Simulation summary

formula & case & method & remark & quadrupole coupling eQVzz/h of ⁶⁹Ga [MHz] & field-gradient asymmetry η & net spin on the atom (in its Voronoi cell) [electrons] & net s spin on the atom (in its PAW sphere) [electrons] & net p spin on the atom (in its PAW sphere) [electrons] & net d spin on the atom (in its PAW sphere) [electrons] \\
\hline
GaN & Sb on the N site, charge +2, spin 1, about C1 symmetry, nucleus: Ga with 3 N at 1.91 Å and 1 Sb at 2.55 Å, 2.55 Å from the atom with the most spin & hybrid DFT (HSE06) & the ground state is unsure & 59.3 & 0.04 & 0.071 & -0.009 & 0.022 & 0.025 \\